DFT results

compound  case  functional  remark  result
unsupported (001) nanosheet comprising 12 cationic layers of orthorhombic Pca21-HfO2  polar c axis, F⁻ adsorption on the positive face and F-for-O substitution on the negative face, 1 of each per 26 Å² surface cell  r2SCAN+rVV10  not checked against measurements  mean metal–ligand bond distance ⟨d⟩ in metal layer 1 numbered from the positive polar face 2.059 Å; mean metal–ligand bond distance ⟨d⟩ in metal layer 2 numbered from the positive polar face 2.139 Å; mean metal–ligand bond distance ⟨d⟩ in metal layer 3 numbered from the positive polar face 2.132 Å; mean metal–ligand bond distance ⟨d⟩ in metal layer 4 numbered from the positive polar face 2.132 Å; mean metal–ligand bond distance ⟨d⟩ in metal layer 5 numbered from the positive polar face 2.131 Å; mean metal–ligand bond distance ⟨d⟩ in metal layer 6 numbered from the positive polar face 2.131 Å
free-standing SnO2(100) thin film (rutile, P42/mnm, 6 cation layers)  nothing adsorbed on either face  r2SCAN+rVV10  not checked against measurements  average bond distance in metal layer 1 counting inward from the surface (mean of top and bottom) 2.046 Å; average bond distance in metal layer 2 counting inward from the surface (mean of top and bottom) 2.061 Å; average bond distance in metal layer 3 counting inward from the surface (mean of top and bottom) 2.062 Å
unsupported (100) nanosheet comprising 6 cationic layers of antipolar Pbca-ZrO2  indexed in a 10.1 × 5.3 × 5.1 Å basis, double-sided HCl adsorption, 1 per side per 27 Å² cell  r2SCAN+rVV10  not checked against measurements  average bond distance in metal layer 1 counting inward from the surface (mean of top and bottom) 2.167 Å; average bond distance in metal layer 2 counting inward from the surface (mean of top and bottom) 2.150 Å; average bond distance in metal layer 3 counting inward from the surface (mean of top and bottom) 2.151 Å
free-standing Hf0.5Zr0.5O2 slab (parent phase: tetragonal P42/nmc, orientation: (110), cation layers: 8)  Miller indices referred to a 3.6 × 3.6 × 5.2 Å cell, alternating Hf and Zr planes, 2 H2O adsorbed per 26 Å² cell on each surface  r2SCAN+rVV10  not checked against measurements; it may have no barrier to the lower form; only metastable  average bond distance in metal layer 1 counting inward from the surface (mean of top and bottom) 2.192 Å; average bond distance in metal layer 2 counting inward from the surface (mean of top and bottom) 2.129 Å; average bond distance in metal layer 3 counting inward from the surface (mean of top and bottom) 2.156 Å; average bond distance in metal layer 4 counting inward from the surface (mean of top and bottom) 2.149 Å
a free-standing (010) film of 10 cation layers cut from β (C2/m) Ga2O3  indexed on a 12.2 × 3.0 × 5.8 Å cell, with 3 × (O replaced by 2 F) on each face per 69 Å² cell  r2SCAN+rVV10  not checked against measurements  average bond distance in metal layer 1 counting inward from the surface (mean of top and bottom) 1.911 Å; average bond distance in metal layer 2 counting inward from the surface (mean of top and bottom) 1.912 Å; average bond distance in metal layer 3 counting inward from the surface (mean of top and bottom) 1.929 Å; average bond distance in metal layer 4 counting inward from the surface (mean of top and bottom) 1.929 Å; average bond distance in metal layer 5 counting inward from the surface (mean of top and bottom) 1.929 Å
a free-standing (100) film of 5 cation layers cut from brookite (Pbca) TiO2  indexed on a 9.2 × 5.4 × 5.1 Å cell, bare  r2SCAN+rVV10  not checked against measurements  layer-averaged bond length for cation layer 1 (layer 1 at the face with the higher vacuum level) 1.862 Å; layer-averaged bond length for cation layer 2 (layer 1 at the face with the higher vacuum level) 1.942 Å; layer-averaged bond length for cation layer 3 (layer 1 at the face with the higher vacuum level) 1.944 Å; layer-averaged bond length for cation layer 4 (layer 1 at the face with the higher vacuum level) 1.940 Å; layer-averaged bond length for cation layer 5 (layer 1 at the face with the higher vacuum level) 1.852 Å